DFT results

We ran PET-OMat-S (machine-learned potential) on tetragonal ZrPb4Ge5 (zirconium lead germanide) (I-4, no. 82) and found that its incompressibility is 39 GPa.
We ran PET-OMAD-S (machine-learned potential) on monoclinic Sc2AlBN4 (Cm, no. 8) and found that its cell volume per atom is 11.0 Å3/atom.
When orthorhombic Hf2ZrTiO8 (hafnium zirconium titanium oxide) (Cmmm, no. 65) is calculated with DFT-r2SCAN, the cell volume per atom is 12.0 Å3/atom.
When rhombohedral BiSbCr2O6 (R3, no. 146) is calculated with DFT-PBE, the ΔHf is -1.38 eV/atom.